crystal & symmetry & theory & result \\
\hline
Sc$_{6}$NiRh$_{5}$ & Immm & r²SCAN & plasma frequency 4.42 eV; rms Fermi velocity 4.93 ×10⁵ m/s; resistivity times mean free path 13.4 ×10⁻¹⁶ Ω m²; lowest plasma frequency 3.62 eV; highest plasma frequency 4.80 eV; resistivity times mean free path along best axis 11.8 ×10⁻¹⁶ Ω m² \\
Sr$_{2}$Pd$_{4}$Sn$_{3}$Sb & P$\bar{4}$m2 & r²SCAN & quadrupole coupling size (Sb) 238 MHz; highest NQR line (Sb) 71.5 MHz \\
LiHg$_{2}$Cl$_{5}$ & P1 & r²SCAN & r2SCAN gap without the coupling 2.83 eV \\
MnIrPtAl & I$\bar{4}$m2 & r²SCAN & interband ε2 (3 eV) 16; interband ε2 (5 eV) 8.2 \\
LiGeBO$_{4}$ & I$\bar{4}$ & r²SCAN & electrons per atom (filled shells, Ge 4s) 0.6; band centre from the valence band top (filled shells, Ge 4s) -7.50 eV; electrons per atom (filled shells, Ge 4p) 1.0; band centre from the valence band top (filled shells, Ge 4p) -4.22 eV; electrons per atom (filled shells, B 2p) 1.0; band centre from the valence band top (filled shells, B 2p) -4.85 eV \\
CsPm(SeO$_{4}$)$_{2}$ & P$\bar{3}$ & r²SCAN & electron mass (in the ab plane) 0.60 m_e; electron mass (along c) 0.70 m_e \\
Mg2Ir2Ga & P4/mbm & r²SCAN & elastic constant (C11) 245 GPa; elastic constant (C12) 178 GPa; elastic constant (C13) 55.3 GPa; elastic constant (C33) 186 GPa; elastic constant (C44) 46.8 GPa; elastic constant (C66) 89.7 GPa \\
Ni$_{9}$Zn$_{2}$Sn & P4/mmm & r²SCAN & unscreened plasma energy of free electrons 4.01 eV; least unscreened plasma energy over polarisations 3.59 eV; lowest plasmon 14.71 eV; plasmonic quality −ε1/ε2 at 633 nm 0.56; sunlight absorbed by an opaque piece 32 %; daylight through a 10 nm film 23 % \\